Simulation summary

compound	symmetry	case	theory	remark	ordinary Hall coefficient R0 in the weak-field limit at 295 K, averaged over directions (negative for electron-like carriers) [×10⁻¹⁰ m³/C]
Ta2NiSe7	C2/m	r2SCAN structure, axes b < a < c	r2SCAN + SOC + Boltzmann transport with a constant mean free path	the same calculation in r2SCAN missed its lab check; without dispersion, so weakly bound layers or chains may lie too far apart; its Fermi surface is small, so slight doping could change this greatly; so anisotropic that a polycrystal's value can lie far from the mean	32.5